| Formula | Symmetry | Functional | Result |
|---|---|---|---|
| TlSnF3 | R3m | r²SCAN with spin-orbit coupling | r²SCAN single-axis weight of the spin polarisation at the bottom of the conduction band 100 %; CBM spin splitting (r2SCAN) 134 meV; uniaxial share of the spin texture around the valence band maximum, calculated with r2SCAN 50 %; spin splitting at the top of the valence band with the r2SCAN meta-GGA 5 meV; r2SCAN Rashba coefficient α_R at the CBM 0.85 eV Å |
| cinnabar-type mercuric selenide | - | r²SCAN with spin-orbit coupling | r²SCAN single-axis weight of the spin polarisation at the bottom of the conduction band 46 %; CBM spin splitting (r2SCAN) 0.000 meV; uniaxial share of the spin texture around the valence band maximum, calculated with r2SCAN 45 %; spin splitting at the top of the valence band with the r2SCAN meta-GGA 32 meV; r2SCAN Rashba coefficient α_R at the CBM 0.06 eV Å |
| LiPbF3 | R3c | r²SCAN with spin-orbit coupling | r²SCAN single-axis weight of the spin polarisation at the bottom of the conduction band 75 %; valence-band-edge valley splitting calculated with r²SCAN 0.000 meV |
| chalcopyrite AIS | - | r²SCAN with spin-orbit coupling | r²SCAN single-axis weight of the spin polarisation at the bottom of the conduction band 50 %; CBM spin splitting (r2SCAN) 0.000 meV; uniaxial share of the spin texture around the valence band maximum, calculated with r2SCAN 50 %; spin splitting at the top of the valence band with the r2SCAN meta-GGA 2 meV; r2SCAN Rashba coefficient α_R at the CBM 0.06 eV Å |